Simulation summary

At the level of a mean-field microkinetic model on rev-vdW-DF2 (worse than guessing on published processes), thermal ALD of CoSi2 on Si-terminated CoSi2(111) from Co(EtCp)2, then Si2H6 (doses: 10 Pa for 2 s then 100 Pa for 10 s, with 5 s purges) (remark: this model missed its lab check; growth from the precursor alone may be false; the model has no sink for the precursor's carbon, so any that stays limits growth; no growth of CoSi2; that may be false, as this functional puts deposition too far uphill) shows a net Co gain per ALD cycle at a substrate temperature of 100 °C of 0.00 atoms/nm² and a net Si gain per ALD cycle at a substrate temperature of 100 °C of 0.00 atoms/nm².